Simulation summary

Au (Fm-3m), rhodium replacing gold at the intrinsic stacking fault on the (111) plane by PBEsol on r2SCAN geometries (remark: not checked against measurements) → E_seg at the site nearest the fault plane, negative for binding 0.110 eV, ΔE_seg (most favorable site near the fault, negative = segregation favored) 0.012 eV
single Br-for-Si substitution in the terminating Co/Si plane of CoSi(100), Br relaxes off the site by BEEF-vdW on rescaled rev-vdW-DF2 geometries (remark: the same calculation in rev-vdW-DF2 missed its lab check on pure metals) → energy change on moving the impurity to this site from an equivalent site 4.4 Å below the surface -5.30 eV
GaN (P63mc), As on Ga's site at the prismatic stacking fault on (11-20), with a shift of 1/2[1-101], charge 0 by HSE06 on r2SCAN geometries (remark: not checked against measurements) → E_seg at the site nearest the fault plane, negative for binding -1.240 eV
InP (F-43m), silicon on a phosphorus site at an antiphase domain boundary lying on (110), after sliding sideways from the ideal structure, charge -1 by HSE06 on r2SCAN geometries (remark: not checked against measurements; the reference site may not be converged) → E_seg at the site nearest the fault plane, negative for binding -0.533 eV